According to r²SCAN, an O atom (bonded to 2 In and 2 Ga; 3.63 Å from the defect) at an O vacancy (charge 0; the missing O was bonded to 2 In, 1 Ga and 1 Zn; nearest metals Zn at 1.7 Å, In at 2.1 Å, In at 2.1 Å, Ga at 2.5 Å and In at 3.3 Å) in amorphous 1:2:1 indium-gallium-zinc oxide (remark: not checked against measurements; a learned potential made the glass; with the core hole its sign may differ) has an initial-state O 1s binding-energy shift (relative to its element's mean in the defect-free film) of 0.15 eV and an initial-state O 1s binding-energy shift (relative to the same atom without the defect) of 0.03 eV.

At the rev-vdW-DF2//r2SCAN+rVV10 level, the reaction O-H* + Sn(NMe2)4 → O-Sn(NMe2)3* + HNMe2 (first ligand exchange) on hydroxylated m-ZrO2(-111) (2.3 terminal OH, 2.3 bridging OH and 2.3 H2O per nm²) (A = 1.33 nm² per surface cell) (remark: r2SCAN+rVV10 missed its lab check on barriers; a barrierless path may exist; a lower path may exist; the path ends above the lowest product, and the step's own rise may be far lower) shows an overall barrier (largest rise from any state to a later one, desorption included) of 0.90 eV.

According to HSE, Li on Al's site next to Zn on Al's site in wurtzite AlN [P63mc] (charge 0, spin 3/2, about Cs symmetry, nucleus: Zn with 4 N at 1.98 to 2.04 Å, part of the defect, 3.78 Å from the atom with the most spin) (remark: the isotropic part lacks core polarization) has a principal ⁶⁷Zn hyperfine value (smallest in size) of -6.50 MHz, a principal ⁶⁷Zn hyperfine value (middle in size) of -12.9 MHz and a principal ⁶⁷Zn hyperfine value (largest in size) of -13.6 MHz.

According to BEEF-vdW on rev-vdW-DF2 geometries, an ordered monolayer of the phosphonic acid C6H6F9O3P (R-PO(OH)2 → RPO3H* + ½ H2, R = 1H,1H,2H,2H-perfluorohexyl) on adsorbate-free Al(111) surface (1-molecule cell, 2.9 molecules/nm²) (remark: not checked against measurements) has a work function of the uncoated surface of 4.26 eV.